First-principles data

Task: estimate the hybrid DFT (HSE06) result for a regular Si-O bond near the interface of Si4O5N2 on Si(001) (1.4 Å into the amorphous Si4O5N2 from interface 1, total charge 0, reaction: among the atoms of Si-O + HF, a step that breaks F-H and forms Si-F and O-H) (remark: one path at one site in one model; a more direct path may be much lower; not checked against measurements).
Answer: energy of the transition state relative to the neutral site alone and HF in the gas 1.53 eV

Task: estimate the r²SCAN+rVV10 result for a regular Si-O bond near the interface of SiO2 on the polar faces of 4H-SiC (1.7 Å into the amorphous SiO2 from interface 1, the Si face, (0001), of 4H-SiC against SiO2, total charge 0, reaction: among the atoms of Si-O + HF, a step that breaks F-H and forms Si-F and O-H) (remark: one path at one site in one model; a more direct path may be much lower; not checked against measurements).
Answer: energy of the transition state relative to the neutral site alone and HF in the gas 1.18 eV